First-principles data

B2 NiAl (Pm-3m), +3.6% uniaxial strain along [001] by PBE (remark: doubtful) -> strain energy Es 5.155 meV atom⁻¹
rhombohedral lanthanum aluminium oxide (R-3c), +1% [0001] uniaxial strain by SevenNet-l3i5+D3(BJ) (machine-learned potential) -> strain energy Es 1.143 meV atom⁻¹, σ (uniaxial, tension positive) 3.351 GPa
Pt2GeSi (P21/m), applied [010]–[001] shear of +1.12% by SevenNet-l3i5 (machine-learned potential) -> strain energy Es 0.174 meV atom⁻¹, stress in shear 0.305 GPa
BaSrTi2O6 (P4/mmm), +1% uniaxial strain along [110] by PBE -> strain energy Es 0.818 meV atom⁻¹, σ (uniaxial, tension positive) 2.251 GPa
CaFCl (P4/nmm), (001) in-plane biaxial strain of -1.5% by LDA -> strain energy Es 2.322 meV atom⁻¹, half-trace of the in-plane stress tensor (compression negative) -1.581 GPa
ZnSiO3 (Imm2), +1.2% biaxial strain in the (100) plane by rigid-ion Morse (force field) -> strain energy Es 2.883 meV atom⁻¹, half-trace of the in-plane stress tensor (compression negative) 4.113 GPa
HfPtSSe3, isolated sheet, +2% in-plane biaxial strain by MACE-MPA-0+D3(BJ) (machine-learned potential) -> strain energy Es 7.796 meV atom⁻¹, mean in-plane 2D stress (positive = tensile) 1.603 N/m
ScNi6AsP3 (P-6m2), -2.4% uniaxial strain along [0001] by PET-OMAD-S (machine-learned potential) -> strain energy Es 3.982 meV atom⁻¹, σ (uniaxial, tension positive) -4.371 GPa
MoWO6 (Amm2), (001) in-plane biaxial strain of +1.6% by r2SCAN (remark: doubtful: it includes the strain energy of another functional's geometry) -> strain energy Es 7.246 meV atom⁻¹
NaMnO2 (P-1), -3% biaxial strain in the (001) plane, other dimensions held by MACE-MPA-0+D3(BJ) (machine-learned potential) -> strain energy Es 22.41 meV atom⁻¹, half-trace of the in-plane stress tensor (compression negative) -11.62 GPa
SnGeSeTe (Pmm2), under biaxial strain of +1.5% in the (001) plane, other dimensions fixed by LDA -> strain energy Es 4.681 meV atom⁻¹, half-trace of the in-plane stress tensor (compression negative) 1.792 GPa
β-trisilicon tetranitride (P63/m), +0.8% [0001] uniaxial strain by MACE-MPA-0 (machine-learned potential) -> strain energy Es 0.939 meV atom⁻¹, σ (uniaxial, tension positive) 3.533 GPa